DFT results

ZrN [Fm-3m] was studied in PBEsol on rescaled r²SCAN geometries (remark: not checked against measurements), where its area-normalised bulk conductance in the ballistic limit ([001] direction, 300 K) equals 1.06 ×10¹⁵ S/m². Ti(CH3)2Cp2 adsorbed on Al-terminated Al3Ti(110) was studied in rev-vdW-DF2 (remark: this method missed its lab check; some starts fell apart, so it may be short-lived), where its E_ad (negative = bound) equals -0.65 eV and its ΔE_f (vs. Ti(s), CH4(g), H2(g)) equals 10.80 eV. zinc- and zirconium-codoped wurtzite AlN, with 8.33% and 8.33% of cation sites occupied, respectively ((0001) thin film under 0% biaxial strain, one quasirandom Al40Zn4Zr4N48 supercell, monodomain state) was studied in r²SCAN (remark: not checked against measurements), where its piezoelectric stress constant e33 equals 1.70 C/m2, its piezoelectric stress constant e31 equals -0.64 C/m2, its piezoelectric stress constant e15 equals -0.32 C/m2 and its substrate-clamped piezoelectric coefficient (e31,f) equals -1.23 C/m2. an isolated Os⁰–Bi⁰ atom pair (lowest electronic state found, classical scattering, repulsive part of the potential, vs. center-of-mass energy) was studied in scalar-relativistic PBE0 (remark: not checked against measurements), where its diffusion cross section at 100 eV equals 6.10 Å², its diffusion cross section at 300 eV equals 4.05 Å², its diffusion cross section at 1000 eV equals 2.38 Å² and its diffusion cross section at 3000 eV equals 1.38 Å².